- Y5IrZn4 (P4/mmm), (110) surface, 9.9 Å film: r²SCAN+SOC work function 3.48 eV
- orthorhombic NbMo<sub>4</sub>(010) surface (No. 69), 4.5 Å thick layer: DFT (PBEsol) work function 4.54 eV
- tetragonal NbSn<sub>2</sub>(001) surface (No. 139), 4.6 Å thick layer: hybrid DFT (HSE06) (remark: doubtful) work function 4.25 eV
- tetragonal EuAu<sub>2</sub>Ge<sub>2</sub>(100) surface (No. 139), 8.8 Å thick layer: HISS work function 4.35 eV
- tetragonal CaV<sub>2</sub>Ga<sub>4</sub>(101) surface (No. 139), 8.1 Å thick layer: hybrid DFT (HSE06) work function 4.60 eV
- TiNiAl6 (C2/m), (010) surface, 3.9 Å film: DFT (PBEsol) work function 4.33 eV
- Ti<sub>3</sub>Sn, (110) slab, with a thickness of about 10 Å: DFT (r2SCAN) work function 4.61 eV
- MgSc3Ni2 (P4/mmm), (110) surface, 4.4 Å film: hybrid DFT (HSE06) work function 3.14 eV